| compound | symmetry | theory | shear modulus [GPa] | elastic modulus (E) [GPa] | Poisson's ratio | mass density [g cm⁻³] | hydrostatic bulk modulus [GPa] | universal elastic anisotropy index | measured |
|---|---|---|---|---|---|---|---|---|---|
| CaAs3 | P-1 | r²SCAN | 28.1 | 69.9 | 0.25 | 4.69 | 45.2 | 1.8 | density = 4.78 g/cm³ (CaP3 type, X-ray density, X-ray diffraction) |
| TiCoRuZn | P4mm | r²SCAN | 90.7 | 233 | 0.28 | 8.58 | 179 | 0.14 | - |
| alpha-dicobalt diphosphate | - | r²SCAN+U | 55.6 | 146 | 0.31 | 3.98 | 129 | 0.41 | - |
| AgPd₂RhSc₄ | R3̄m | r²SCAN | 42.6 | 114 | 0.34 | 6.94 | 116 | 0.03 | - |
| SnIr₂Ba₂Si | P4mm | r²SCAN+rVV10 | 22.2 | 54.2 | 0.22 | 7.61 | 22.9 | 4.8 | - |
| Ti3Nb3Ge2 | R32 | r²SCAN | 58.3 | 155 | 0.33 | 7.13 | 155 | 0.43 | - |
| ZnSr₂Ge₂OS₆ | P4̄2₁m | r²SCAN | 25.5 | 65.3 | 0.28 | 3.57 | 49.4 | 0.11 | density = 3.588 g/cm³ (tetragonal, calculated from X-ray cell) |
| YIr2B2 | Fddd | r²SCAN | 49.7 | 138 | 0.39 | 11.3 | 209 | 4.4 | - |